{"formula": "CH3CH2I* → C2H5* + I* on Ru(0001) precovered with 5.9 CH3/nm²", "case": "periodic surface cell of 1.02 square nanometres", "xc": "r²SCAN+rVV10//rev-vdW-DF2", "remark": "the same calculation in rev-vdW-DF2 missed its lab check on clean surfaces' barriers; any barrier to entering the layer is left out", "energy of the transition state relative to the gas-phase reactant [eV]": -0.86}
{"formula": "the reaction CH3CH2CH3* → CH3CH2CH2* + H* on Al-terminated D023-ZrAl3(110)", "xc": "RPBE//rev-vdW-DF2", "energy of the transition state relative to the gas-phase reactant [eV]": 1.66}
{"formula": "H2O(a) → OH(a) + H(a) on Rh(211) precovered with 1.7 hexafluoroacetylacetonato ligands/nm²", "case": "1.78 nm² cell, hfac: hexafluoroacetylacetonate", "xc": "RPBE//rev-vdW-DF2", "remark": "the layer has a lower arrangement that the search missed; counts from the reactant's rearranged layer; the search may have missed a lower arrangement of the layer; any barrier to entering the layer is left out", "energy of the transition state relative to the gas-phase reactant [eV]": 0.59}
{"formula": "reaction SiH3N(CH3)2* → N(CH3)2* + SiH3* on Si-terminated PtSi(011) (axes b < a < c) precovered with 3.8 N(CH3)2 per nm²", "case": "periodic surface cell of 1.58 square nanometres", "xc": "RPBE//rev-vdW-DF2", "remark": "any barrier to entering the layer is left out", "energy of the transition state relative to the gas-phase reactant [eV]": 2.05}
{"formula": "Al(CH3CH(CH2)CH3)3* → Al(CH3CH(CH2)CH3)2* + CH3CH(CH2)CH3* on the Al-terminated (100) surface of RuAl with 3.7 Cl/nm² preadsorbed", "case": "periodic surface cell of 1.61 square nanometres", "xc": "RPBE//rev-vdW-DF2", "energy of the transition state relative to the gas-phase reactant [eV]": 1.28, "energy of the transition state less that on the clean surface, both relative to the gas [eV]": 0.74}
{"formula": "the reaction MoH2Cp2* → MoHCp2* + H* on Mo(110) precovered with 10.3 CO per nm²", "case": "1.75 nm² cell", "xc": "RPBE//rev-vdW-DF2", "remark": "any barrier to entering the layer is left out", "energy of the transition state relative to the gas-phase reactant [eV]": 2.94}
{"formula": "the reaction SiH3CH3* → SiH2CH3* + H* on Si-terminated CoSi2(111) precovered with 1.8 PF3 per nm²", "case": "1.12 nm² cell", "xc": "RPBE//rev-vdW-DF2", "remark": "any barrier to entering the layer is left out", "energy of the transition state relative to the gas-phase reactant [eV]": 0.83}
{"formula": "Ir(CH2CHCH2)3* → Ir(CH2CHCH2)2* + CH2CHCH2* on CO-precovered Ir(211) (7.7 CO/nm²)", "case": "periodic surface cell of 1.82 square nanometres", "xc": "RPBE//rev-vdW-DF2", "remark": "any barrier to entering the layer is left out", "energy of the transition state relative to the gas-phase reactant [eV]": 2.20}
{"formula": "SiH3I* → SiH2I* + H* on the Sc/Si-terminated ScSi(010) surface (lattice constants c < a < b)", "xc": "optB88-vdW//rev-vdW-DF2", "remark": "the same calculation in rev-vdW-DF2 missed its lab check; the path may rise further; the barrier may be far too high, as the path may not begin at the reactant's lowest pose; it probably has a faster way to split; only an estimate, as no saddle converged", "energy of the transition state relative to the gas-phase reactant [eV]": -0.76}
{"formula": "decomposition of adsorbed MoO2Br2 to adsorbed MoOBr2 and adsorbed O on silicon-terminated tetragonal MoSi2(112) with 12.1 preadsorbed oxygen atoms per square nanometer", "case": "periodic surface cell of 1.24 square nanometres", "xc": "RPBE//rev-vdW-DF2", "remark": "the layer has a lower arrangement that the search missed; the surface itself rearranges; may include a further rebuilding of the surface; any barrier to entering the layer is left out; only an estimate, as no saddle converged", "energy of the transition state relative to the gas-phase reactant [eV]": 0.95}
{"formula": "surface reaction Al(CH3)2Cl(ads) → Al(CH3)2(ads) + Cl(ads) on Al/Sc-terminated Al3Sc(111) initially covered with 7.7 Br adatoms per nm²", "case": "periodic surface cell of 1.16 square nanometres", "xc": "optB88-vdW//rev-vdW-DF2", "remark": "the same calculation in rev-vdW-DF2 missed its lab check on clean surfaces' barriers; the saddle has no imaginary mode on a rigid slab; any barrier to entering the layer is left out; the saddle is mainly another motion than the bond's breaking", "energy of the transition state relative to the gas-phase reactant [eV]": 0.40}
{"formula": "reaction Ni(tmeda)Cl2* → Ni(CH3N(CH2)CH2CH2N(CH3)CH3)Cl2* + H* on Al/Ni-terminated NiAl(110) precovered with 7.3 CH3 per nm²", "case": "1.64 nm² cell, tmeda: tetramethylethylenediamine", "xc": "r²SCAN+rVV10//rev-vdW-DF2", "remark": "the same calculation in rev-vdW-DF2 missed its lab check on clean surfaces' barriers; any barrier to entering the layer is left out; may be bound too weakly, as this method favours another spin; further bonds break past the saddle", "energy of the transition state relative to the gas-phase reactant [eV]": 0.47}
{"formula": "reaction Al(CH3)3* → Al(CH3)2* + CH3* on Al-terminated γ-TiAl(110) precovered with 8.8 CH3 per nm²", "case": "periodic surface cell of 1.37 square nanometres", "xc": "r²SCAN+rVV10//rev-vdW-DF2", "remark": "the same calculation in rev-vdW-DF2 missed its lab check on clean surfaces' barriers; the layer has a lower arrangement that the search missed; the saddle has no imaginary mode on a rigid slab; the surface itself rearranges; the layer rearranges into a higher form than its reference, and a lower one may exist; the search may have missed a lower arrangement of the layer; may include a further rebuilding of the surface; the layer is metastable; the slab's lower magnetic state isn't used", "energy of the transition state relative to the gas-phase reactant [eV]": 1.00}
{"formula": "reaction SiH2I2* → SiH2I* + I* on Ni/Si-terminated NiSi(111) precovered with 5.2 I per nm²", "case": "periodic surface cell of 1.16 square nanometres", "xc": "optB88-vdW//rev-vdW-DF2", "remark": "the same calculation in rev-vdW-DF2 missed its lab check on clean surfaces' barriers; the surface itself rearranges", "energy of the transition state relative to the gas-phase reactant [eV]": 1.11}
{"formula": "reaction HF* → F* + H* on Ru/Si-terminated CsCl-type RuSi(110) precovered with 10.3 F per nm²", "case": "periodic surface cell of 0.97 square nanometres", "xc": "RPBE//rev-vdW-DF2", "remark": "the layer has a lower arrangement that the search missed; the barrier may be too high, as the path starts above the reactants' lowest state; the surface itself rearranges; counts from the reactant's rearranged layer; the top may be too high, as its layer is in a higher form than the reactant's; the search may have missed a lower arrangement of the layer; may include a further rebuilding of the surface; the layer is metastable; a lower path, on which other bonds change too, may exist", "energy of the transition state relative to the gas-phase reactant [eV]": 1.80}
{"formula": "SiH2I2(ads) → SiHI2(ads) + H(ads) on Mo3Si(110) (Si termination, Cl precoverage 8.9 nm⁻²)", "case": "periodic surface cell of 1.35 square nanometres", "xc": "RPBE//rev-vdW-DF2", "remark": "the barrier may be too high, as the path starts above the reactants' lowest state; the surface itself rearranges; the layer rearranges into a higher form than its reference, and a lower one may exist", "energy of the transition state relative to the gas-phase reactant [eV]": 4.08}